First-principles data

the reaction HCOOH* → CHOH* + O* on Ir(111) precovered with 2.5 Me-amd per nm², 1.61 nm² cell, Me-amd: N,N'-dimethylacetamidinate / RPBE//rev-vdW-DF2 / activation barrier relative to the adsorbed reactant: 1.76 eV / reverse barrier height, Eb,rev, from products at infinite separation on the surface: 0.84 eV
Pca2₁ ZrO₂ with 6.25% In on cation sites, compensated by vacancies on 1.56% of O sites, film orientation (111), biaxial strain +2%, one Zr₃₀In₂O₆₃ SQS, switching path: uniform, polar ↔ spacer layer swap / HSE06 on r2SCAN+rVV10 geometries (remark: not checked against measurements) / polarization switching barrier: 23.4 meV per formula unit
amorphous InGaZnO₄ quenched at 270 K/ps, In atom (neighbours O at 2.07, 2.08, 2.10, 2.20 and 2.26 Å; nearest metal Zn at 2.91 Å; 4.96 Å from the defect) at an O vacancy holding one H (charge 0; as H on metal; the missing O was bonded to 1 In and 3 Zn; nearest metals Zn at 1.9 Å, Zn at 2.1 Å, Zn at 2.3 Å, In at 2.5 Å and Ga at 3.7 Å) / HSE06 on r2SCAN geometries (remark: a learned potential made the glass; the structure isn't a minimum in HSE06; this form is never the stable one in HSE06) / s-channel spin population in the atom's projector augmented-wave sphere: 0.004 electrons / p-electron spin moment of the atom within its PAW sphere: 0.005 electrons / spin-up minus spin-down d occupation in the atom's PAW sphere: 0.002 electrons
La,Ce-codoped polar orthorhombic (Pca2_1) Hf₀.₅Zr₀.₅O₂ with La on 6.25% and Ce on 3.12% of the cation sites and compensating vacancies on 1.56% of the O sites, unstressed, a single quasi-random Zr₁₅Hf₁₄La₂CeO₆₃ supercell, uniform P reversal in which polar and spacer layers trade places / LDA (remark: the same calculation in r2SCAN+rVV10 missed its lab check; real films switch at far lower fields) / theoretical intrinsic coercivity from the steepest slope of the polarization-reversal path, forward: 8.2 MV/cm / intrinsic coercive field from the maximum slope of the switching path, backward: 6.5 MV/cm
vapor-phase oxidative addition (OA) step MoBr₄ + H₂O → MoH(OH)Br₄ / ωB97X-D3(BJ) (remark: a species has a lower, rearranged form; the path may end in a higher isomer of the product) / O···H separation in the product after cleavage of this bond: 3.17 Å / Mayer bond order of the broken O-H bond in the product: 0.00 / length of the newly formed Mo–O bond in the product: 1.83 Å / MBO(Mo–O) for the new bond in the product: 1.23 / length of the newly formed Mo–H bond in the product: 1.62 Å / MBO(Mo–H) for the new bond in the product: 0.80
amorphous oxide with a metal composition of In:Ga:Zn = 2:3:1, O atom (bonded to 2 In, 1 Ga and 1 Zn; 3.33 Å from the defect) at an O vacancy holding one H (charge -1; as H on metal; the missing O was bonded to 1 In and 2 Ga; nearest metals In at 1.8 Å, Ga at 1.8 Å, Ga at 2.4 Å, Zn at 2.8 Å and In at 2.9 Å) / LAK on r2SCAN geometries (remark: such values missed their lab check; a learned potential made the glass; metals trap two of the electrons, and in HSE06 such forms are almost never as stable as charge +1) / C_Q(¹⁷O): -2.82 MHz
reaction MoCl₄* + H* → MoCl₃* + HCl* on Si-terminated Mo₃Si(110) precovered with 14.8 H per nm², 1.35 nm² surface supercell / optB88-vdW//rev-vdW-DF2 (remark: the same calculation in rev-vdW-DF2 missed its lab check on clean surfaces' barriers; the layer rearranges into a higher form than its reference, and a lower one may exist; the clean surface's value is doubtful; the barrier may be too low, as DFT didn't follow the whole path; only an estimate, as no saddle converged) / transition-state destabilisation relative to the clean surface, both energies referenced to the gas (positive = less stable): 1.84 eV
4H-silicon carbide, Ti_Si-Oᵢ associate, polytype 4H, defect charge 0, positions: C (4-fold Si coordination, 1.88-1.90 Å) and Si (4-fold C coordination, 1.88-1.89 Å) / r2SCAN (remark: such values missed their lab check) / defect-induced change in the 1s binding energy of one carbon atom 1.5 Å from the center of the defect (initial-state model, relative to the perfect crystal): 0.63 eV / mean initial-state C 1s binding energy shift of 2 atoms at 2.3 Å from the defect centre, relative to the pristine crystal: -0.39 eV / defect-induced change in the 2p binding energy of one silicon atom 2.5 Å from the center of the defect (initial-state model, relative to the perfect crystal): 0.30 eV / defect-induced change in the 1s binding energy of one carbon atom 2.7 Å from the center of the defect (initial-state model, relative to the perfect crystal): -0.19 eV / defect-induced change in the 1s binding energy of one carbon atom 2.8 Å from the center of the defect (initial-state model, relative to the perfect crystal): -0.53 eV / mean initial-state Si 2p binding energy shift of 2 atoms at 2.8 Å from the defect centre, relative to the pristine crystal: -0.29 eV
tin in place of silicon close to where SiO₂ meets the polar surfaces of the 4H polytype of SiC, 1.2 Å into the amorphous SiO2 from interface 2, the C face, (000-1), of 4H-SiC against SiO2, at a site bonded to 1 C + 3 O / HSE06 (remark: one site in one model) / spin-only total magnetic moment of the supercell, charge state 0: 0.00 Bohr magnetons / shortest bond distance from the Sn atom, to a neighbouring O, charge state 0: 1.893 Å / IAO atomic charge of Sn for the defect in charge state 0: 1.67 e
an extra O atom in amorphous Ti38B25N37, in one cell, at the highest saddle of the easiest endless path, with nearby atoms B 1.49, B 1.69, B 1.73, Ti 2.04, Ti 2.61 Å away, without zero-point energy / PBEsol on rescaled r2SCAN geometries (remark: not checked against measurements; for H in metallic glasses such barriers are mostly above the measured ones; a learned potential made the glass) / permeation activation energy EP per atom relative to O₂ gas in its triplet state: -1.05 eV
silicon (Si), Al_Si-Te_Si associate, charge 0, spin 1/2, about C3v symmetry, nucleus: Si with 3 Si at 2.34 Å and 1 Te at 2.62 Å, with the most spin, mean of 3 alike / r2SCAN on HSE06 geometries (remark: the cell is far too small for this state) / net unpaired spin inside the atomic Voronoi polyhedron: 0.086 electrons
Pca2₁ Hf₀.₅Zr₀.₅O₂ with 3.12% Zn on cation sites, compensated by vacancies on 1.56% of O sites, (111)-oriented film at -2% epitaxial strain, biaxial, one Zr₁₆Hf₁₅ZnO₆₃ special quasirandom structure, uniform switching through the Pbcm phase, oxygen ions passing through the cation planes / LDA (remark: the same calculation in r2SCAN+rVV10 missed its lab check; real films switch at far lower fields) / theoretical intrinsic coercivity from the steepest slope of the polarization-reversal path, forward: 16.8 MV/cm / intrinsic coercive field from the maximum slope of the switching path, backward: 16.1 MV/cm
fluorinated monoclinic HfO₂(1̄11) surface (18.3 F/nm²), F atom (bonded to Hf of the surface) of reacted SF4 (split into F3S (with no bond to the surface) and F (on Hf)), adsorbed at a surface density of 0.76 × 10¹⁴ per cm² / PBEsol ΔSCF on r2SCAN+rVV10 geometries (remark: its lab check passed, but had no case like this; the surface is metastable, as it has a lower form; other products may be lower) / F 1s core ionization energy (relative to the vacuum level of the surface with no adsorbate, calibrated using one experimental peak): 691.43 eV
titanium disilicide (TiSi₂) [Fddd], random distribution of Sb on the Si sublattice, 4% of Si sites, equivalent to 2.9 per 100 total lattice sites / r2SCAN on PBEsol geometries / approximate percentage of the projected density of states at EF on Ti atoms: 82 % / approximate percentage of the projected density of states at EF on Si atoms: 17 % / approximate percentage of the projected density of states at EF on Sb atoms: 1 %
diniobium nitride (Nb₂N) [P3̄1m], interstitial carbon (Cᵢ) diffusion, in its stable configuration C displaces N and occupies its site, in the direction of fastest diffusion, which lies in the (001) plane / r2SCAN+rVV10 + harmonic transition-state theory on rescaled r2SCAN geometries and vibrations (remark: not checked against measurements; the lowest interstitial has a host atom off its site, which may take a high barrier to reach; in the undisturbed crystal it would dissolve less, bind to vacancies more strongly and perhaps move faster; reaching this path from the most stable site may cost more) / log₁₀[D(100 °C)/(m² s⁻¹)]: -48.7 / log₁₀[D(400 °C)/(m² s⁻¹)]: -30.0 / log₁₀[D(800 °C)/(m² s⁻¹)]: -21.4 / activation energy for diffusion from the Arrhenius slope at 400 °C: 3.10 eV / log10 D0 (D0 in m²/s, T = 400 °C): -6.8
titanium monocarbide (TiC) [Fm3̄m], one O atom captured by the Ti monovacancy, O adjacent to 5 Ti and 2 C, with off-site displacement of host C / r2SCAN (remark: rough, from a coarse k-mesh) / relaxation volume: -2.7 Å^3
α-cristobalite SiO₂ (101) with a trimethylsiloxy grafting density of 2.4 nm⁻² and a surface OH density of 2.4 nm⁻², C atom (in a molecule with no bond to the surface; bonded to H, C and N; 0.2 Å above the adsorbate-free surface's top heavy atom) of intact adsorbed imidazole, adsorbed at a surface density of 0.61 × 10¹⁴ per cm² / HSE06 ΔSCF on r2SCAN+rVV10 geometries (remark: its lab check passed, but had no case like this; one of several forms of this termination) / C 1s core ionization energy (relative to the vacuum level of the surface with no adsorbate, calibrated using one experimental peak): 290.44 eV
gaseous Ti(NCO)(NMe2)3⁺, doublet, cation of: tris(dimethylamido)(isocyanato)titanium / ωB97X-D3(BJ) / minimum Hirshfeld-partitioned net spin population of an N(CH₃)₂ ligand: 0.02 / maximum integrated Hirshfeld spin density on one dimethylamino group: 0.91
O interstitial near the amorphous Al₂O₃/amorphous In₃GaZn₂O₈ interface, 7.3 Å inside amorphous In₃GaZn₂O₈ from interface 2, 1×In + 1×O + 1×Zn bonding in charge state +2, 2×In + 2×Zn in charge state -2 / HISS (remark: one site in one model; a metastable level in HSE06; the same calculation in HSE06 missed its lab check) / Et − Ev (+1/0), a-In₃GaZn₂O₈: 1.55 eV / Et − Ev (-1/-2), a-In₃GaZn₂O₈: 1.98 eV
gaseous SiF3(NCO), name: trifluoro(isocyanato)silane / binary-encounter-Bethe (BEB) theory on G0W0 levels//ωB97X-D3(BJ) (remark: this method missed its lab check) / maximum total electron ionization cross section σ_max: 9.68 Å²
Sb monomer on Al(111), unreacted on the surface / PBEsol (remark: the same calculation in r2SCAN+rVV10 missed its lab check) / adatom binding energy Eb, free-atom reference (positive = bound): 3.56 eV
SiHI₂* on NbSi₂(101̄2) (Si-terminated) with 5.2 I per nm² pre-adsorbed, 1.53 nm² surface supercell / rev-vdW-DF2 (remark: this method missed its lab check on clean surfaces; the surface itself rearranges; an adsorbed state may be short-lived) / change in adsorption energy relative to the clean surface (positive = weaker binding): 0.67 eV
aluminum nitride (AlN), Sr_Al, charge 0, spin 1/2, about Cs symmetry, nucleus: Al with 4 N at 1.87 to 1.90 Å, 3.19 Å from the atom with the most spin / HSE06 (remark: the isotropic part lacks core polarization) / ²⁷Al principal hyperfine constant Aii (smallest in magnitude): 0.59 MHz / intermediate-magnitude principal value of the ²⁷Al hyperfine tensor: 0.73 MHz / ²⁷Al principal hyperfine constant Aii (largest in magnitude): 2.82 MHz
amorphous Al2O3 with 7.2 F per nm², ligand transfer F* + AlCl2(CH3) → Cl* + AlFCl(CH3), which hands Cl to a top Al atom (originally bonded to 2 O and 2 F), 1.11 nm² cell / HSE06-D3(BJ)//r2SCAN+rVV10 (remark: r2SCAN+rVV10 missed its lab check on barriers; a higher saddle may lie on the way; one patch of a glass that a learned potential made; the surface is metastable, as it has a lower form) / intrinsic barrier from the adsorbed state: 0.70 eV / energy of the TS referenced to the separated reactants: -1.30 eV / activation energy of the reverse reaction, measured from the adsorbed products: 0.22 eV / overall barrier including desorption (largest rise from any state to a later one): 1.96 eV